When YNiRuSi₂ (yttrium nickel ruthenium silicide) (#119) is calculated with r2SCAN, the volume is 15.6 Å³ per atom. We ran r2SCAN on ThHfNb₂C₄ (thorium hafnium niobium carbide) (#10) and found that its volume is 13.3 Å³ per atom. We ran r2SCAN on Ca7Ir16NbO48 (C2/m) and found that its volume is 12.5 Å³ per atom. We ran rev-vdW-DF2 on TiS₅ (titanium sulfide) (#63) and found that its volume is 20.2 Å³ per atom. When ZnSr₂TeO₆ (#14) is calculated with HSE06, the volume is 12.6 Å³ per atom. When Li₂CdTiO₄ (lithium cadmium titanium oxide) (#119) is calculated with r2SCAN, the volume is 10.8 Å³ per atom. We ran r2SCAN on Sc4Al2O9 (P21/c) and found that its volume is 11.5 Å³ per atom. We ran r2SCAN on Lu₁₆MgO₂₄ (lutetium magnesium oxide) (#146) (no spin) and found that its volume is 13.7 Å³ per atom.